DFT results

compound, symmetry, case, method, result
Y3Pd2Ga3Ge(10-10) surface, No. 189, 6.4 Å thin film, SCAN+rVV10, density of states N(E) averaged over approximately EF ± 0.2 eV 0.613 states/eV per atom
Rh2Co4Pt, R3m, "(11-20) surface, 5.2 Å film", DFT (r2SCAN), density of states N(E) averaged over approximately EF ± 0.2 eV 0.761 states/eV per atom; electron spin polarization in an energy window around EF -59.04 %; largest on-site spin moment 2.166 μ_B